Simulation summary

the dissociation of an isolated RuF3(NH2) molecule into RuF2(NH2) and F⁻ upon capture of a free electron was studied in CCSD(T)//ωB97X-D3(BJ) (remark: not checked against measurements; a ground state's spin is unsure), where its thermochemical reaction threshold ΔE(0 K) equals 0.21 eV. the gas-phase dissociative ionization e⁻ + TiF3(NMe2) → TiF2(NMe2)⁺ + F + 2 e⁻ was studied in ωB97M-V//ωB97X-D3(BJ) (remark: not checked against measurements), where its thermochemical reaction threshold ΔE(0 K) equals 13.31 eV. Within ωB97M-V//ωB97X-D3(BJ), the electron-attachment-induced fragmentation of vapor-phase CHFClI into CHFCl⁻ and neutral I (remark: not checked against measurements) is found to have a thermochemical reaction threshold ΔE(0 K) of 0.85 eV. Within ωB97M-V//ωB97X-D3(BJ), the electron-attachment-induced fragmentation of vapor-phase BH2(SiH3) into BH(SiH3)⁻ and neutral H (remark: not checked against measurements) is found to have a thermochemical reaction threshold ΔE(0 K) of 3.32 eV.